- uncovered Ru(0001) compared with a SiOCH surrogate, methylated amorphous SiO2 carrying 2.8 Si-bound CH3 and 1.4 OH per nm², initial uptake of dicarbonyl(cyclopentadienyl)(ethyl)ruthenium with no inhibitor, precursor partial pressure 10 Pa: transition-state theory on r2SCAN+rVV10 (no better than guessing on published processes) (remark: this method missed its lab check on sticking probabilities; first steps on ideal surfaces, not a film's selectivity; one patch of a glass that a learned potential made; the slab may have a lower form; this approach missed its lab check on selectivity; uptake on Ru(0001) may be too high) base-10 logarithm of the uptake rate on Ru(0001) relative to SiOCH at 150 °C 15.0, base-10 logarithm of the uptake rate on Ru(0001) relative to SiOCH at 250 °C 12.3, base-10 logarithm of the uptake rate on Ru(0001) relative to SiOCH at 350 °C 10.4